We ran SCAN+rVV10 on ThSi2-type YSi2 in I41/amd (+1.5% biaxial strain in the (110) plane) and found that its D(E) averaged from about 0.2 eV below to about 0.2 eV above E_F is 0.351 states/eV per atom, its strain energy per atom is 4.142 meV/atom and its average in-plane stress (tensile positive) is 2.683 GPa.

When Pb4SeSnTe4 in C2/m is calculated with GAM, the E_f is -0.30 eV atom⁻¹.

We ran hybrid DFT (HSE06) on Ba4Ge3O10 in I4/mmm and found that its lowest q = 0 optical phonon frequency ν_opt (minus sign if imaginary) is 66.25 cm^-1.

When Pd2Zr in I4/mmm (with the lattice vectors of TiPd2) is calculated with hybrid DFT (HSE06), the lowest q = 0 optical phonon frequency ν_opt (minus sign if imaginary) is 176.6 cm^-1.

We ran MACE-MPA-0 (machine-learned potential) on ZrSi2-type hafnium digermanide (uniaxial strain ε = -2% along [001]) (remark: without LO-TO splitting) and found that its highest phonon wavenumber at q = 0 (without LO–TO splitting) is 227 cm^-1.

When rubidium hexafluorotantalate(V) (RbTaF6) in Fm-3m (uniaxial strain ε = +2% along [111]) is calculated with DFT (PBEsol), the direction-averaged optical dielectric constant is 1.707, the n_avg (long-wavelength limit, mean over directions) is 1.306 and the n_e − n_o is 0.002.

We ran DFT (r2SCAN) on Ga2InZn in P4/mmm (remark: doubtful) and found that its average Fermi velocity is 13.07 10⁵ m/s.

When AsGe2P in I41md is calculated with hybrid DFT (HSE06), the D(E) averaged from about 0.4 eV below to about 0.4 eV above E_F is 0.225 states/eV per atom, the highest zone-center phonon frequency of the computed cell is 325.8 cm^-1 and the mixing energy relative to GeP and GeAs in the I4mm structure is 14.37 meV/atom.